Q: What does r2SCAN give for the (11-20) surface of FeCo2Ni [R3m] (7.4 Å film)?
A: The D(E) averaged from about 0.2 eV below to about 0.2 eV above EF is 0.851 states/eV per atom, the spin polarisation near the Fermi level is -68.28 % and the max. atomic spin moment ms is 3.256 μB.

Q: What does vdW-DF-cx give for a (100)-oriented BaRhIrSn₂ surface [P4/nmm] (9.2 Å slab)?
A: The D(E) averaged from about 0.2 eV below to about 0.2 eV above EF is 0.626 states/eV per atom.